Calculations on Cu₈Si in I4/mmm with DFT (r2SCAN) yield an elastic stiffness C11 of 276 GPa, an elastic stiffness C12 of 81.1 GPa, an elastic stiffness C13 of 142 GPa, an elastic stiffness C33 of 208 GPa, an elastic stiffness C44 of 85.0 GPa and an elastic stiffness C66 of 18.7 GPa.
Calculations on W₃Te₄Se₂ in P6̄m2 with r²SCAN+rVV10 yield a conduction-band effective mass parallel to the ab plane of 0.31 m0.
Calculations on La2Rh3PtGa4 in P-4m2 with DFT (r2SCAN) yield an elastic stiffness C11 of 167 GPa, an elastic stiffness C12 of 99.7 GPa, an elastic stiffness C13 of 110 GPa, an elastic stiffness C33 of 174 GPa, an elastic stiffness C44 of 39.0 GPa and an elastic stiffness C66 of 28.6 GPa.
With DFT (r2SCAN), we obtain for MgRh14Ir in P4/mmm a hyperbolic bandwidth of 0.00 eV and an average interband contribution to Im(ε) in the 800–2500 nm range of 90.
With r²SCAN+SOC, we obtain for Mo₂YLiO₈ in P1̄ a r2SCAN band gap with spin-orbit coupling of 3.62 eV.
Calculations on 54R-ZnS in R3m with DFT (r2SCAN) yield a conduction-band effective mass parallel to the ab plane of 0.21 m0 and an electron m* (∥ c) of 0.24 m0. As measured, ZnS (wurtzite, P63mc) has an electron mass of 0.28 m_e (in the basal plane) and an electron mass of 0.28 m_e (along c).
With r²SCAN+rVV10, we obtain for ThP₂O₆F₂ in P3̄m1 a Th 6d orbital occupancy per atom of 1.3, a centroid of the occupied Th 6d PDOS (E_VBM = 0) of -3.73 eV, a Th 5f orbital occupancy per atom of 0.6, a centroid of the occupied Th 5f PDOS (E_VBM = 0) of -2.59 eV, a P 3p orbital occupancy per atom of 1.0 and a centroid of the occupied P 3p PDOS (E_VBM = 0) of -4.96 eV.
With DFT (r2SCAN), we obtain for BiZnAu₅ in P4/mmm an elastic stiffness C11 of 129 GPa, an elastic stiffness C12 of 105 GPa, an elastic stiffness C13 of 94.8 GPa, an elastic stiffness C33 of 143 GPa, an elastic stiffness C44 of 26.0 GPa and an elastic stiffness C66 of 40.4 GPa.
With r²SCAN+rVV10, we obtain for Y₅LaSb₆ in C2/m an electronic density of states N(E_F) with SO coupling of 0.12 per eV per atom.
With DFT (r2SCAN), we obtain for NiMgBaH₄ in P2₁3 a V/N of 12.8 Å³/atom.
With DFT (r2SCAN), we obtain for Ag₆ZrSc₂ in C2/m a principal EFG component V_zz at the Sc site of 0.72 ×10²¹ V/m², an asymmetry parameter of the electric field gradient at Sc of 0.22, an unsigned quadrupole coupling constant (QCC) of Sc of 3.85 MHz, a Sc NQR frequency ν_NQR (highest line) of 0.821 MHz, a principal EFG component V_zz at the Zr site of 1.97 ×10²¹ V/m² and an asymmetry parameter of the electric field gradient at Zr of 0.94.
With r²SCAN+rVV10, we obtain for Ag₂BaRbTe₄ in I4mm an electronic density of states at the Fermi level N(E_F) of 0.25 per eV per atom.